Computed values

r²SCAN predicts that C<sub>19</sub>H<sub>16</sub>ClNO<sub>2</sub> (#2) has a r2SCAN band gap before spin-orbit correction of 3.06 eV.

r²SCAN gives SnAuMg<sub>2</sub>Sr (#107) a shear modulus G of 24.1 GPa, a modulus of elasticity in tension of 62.4 GPa, a lateral contraction ratio ν of 0.29, a mass density of 5.84 g/cc, a bulk modulus of 50.2 GPa and an A^U of 0.19.

r²SCAN gives GaZnPdNi (#99) a Ni-site V<sub>zz</sub> of -0.44 ×10²¹ V/m², an asymmetry parameter η of the Ni EFG tensor of 0.00, an unsigned quadrupole coupling constant (QCC) of Ni of 1.71 MHz, a highest NQR transition frequency for Ni of 0.856 MHz, a Pd-site V<sub>zz</sub> of 0.93 ×10²¹ V/m² and an asymmetry parameter η of the Pd EFG tensor of 0.00.

r²SCAN gives Y<sub>6</sub>Si<sub>2</sub>AsSe<sub>3</sub> (#12) a Si-site V<sub>zz</sub> of 0.17 ×10²¹ V/m², an asymmetry parameter η of the Si EFG tensor of 0.42, an As-site V<sub>zz</sub> of 1.40 ×10²¹ V/m², an asymmetry parameter η of the As EFG tensor of 0.35, an unsigned quadrupole coupling constant (QCC) of As of 10.5 MHz and a highest NQR transition frequency for As of 5.37 MHz.

r²SCAN predicts that TaMnZn (R-3m) has a number of electrons in occupied 5d states per Ta atom of 4.3, an occupied Ta 5d band center relative to the Fermi level of -1.91 eV, a number of electrons in occupied 3d states per Mn atom of 5.8, an occupied Mn 3d band center relative to the Fermi level of -2.42 eV, a number of electrons in occupied 3d states per Zn atom of 9.9 and an occupied Zn 3d band center relative to the Fermi level of -7.48 eV.

r²SCAN gives Sn<sub>3</sub>Pd<sub>12</sub>Te (#123) a density of states at the Fermi level of 0.31 per eV per atom.

r²SCAN predicts that Ca3PdCu (P21/m) has a shear modulus G of 14.5 GPa, a modulus of elasticity in tension of 38.6 GPa, a lateral contraction ratio ν of 0.33, a mass density of 3.71 g/cc, a bulk modulus of 36.1 GPa and an A^U of 1.7.

r²SCAN predicts that SnZr<sub>4</sub>SbN<sub>2</sub> (#187) has a density of states at the Fermi level of 0.51 per eV per atom.

r²SCAN+U gives ULaBa<sub>2</sub>O<sub>6</sub> (#87) an absolute value of the spin moment μ<sub>S</sub> at the U site (SOC included) of 0.84 μ_B.

r²SCAN predicts that SrGeF<sub>6</sub> (strontium hexafluorogermanate) (#166) has an energy spacing of the two uppermost valence bands of 0.53 eV.

r²SCAN predicts that Cu<sub>2</sub>Pt<sub>2</sub>Pd (#65) has an interband ε<sub>2</sub> at 3 eV of 11 and an interband ε<sub>2</sub> at 5 eV of 5.1.

r²SCAN shifted to the HSE06 gap gives Cr<sub>3</sub>NaS<sub>5</sub> (#12) a calculated offset of the absorption onset above the band gap of 0.29 eV, an absorption threshold for vertical transitions at α = 10 μm⁻¹ of 2.59 eV, a direct absorption coefficient at 589 nm of 0.00 per μm and an ideal solar conversion efficiency of a 0.5 micron thick PV cell without phonon-assisted absorption of 12.9 %.